Simulation summary

compound	symmetry	case	theory	transverse wave speed c_T in a polycrystalline solid [km s⁻¹]	Debye temperature (elastic) [K]
YBiO₃	P3m1, No. 156	1 + 1 superlattice	DFT (PBEsol)	2.264	312.7
ZrSnSe2S2	C2	1 + 1 superlattice	DFT (PBEsol)	1.199	129.2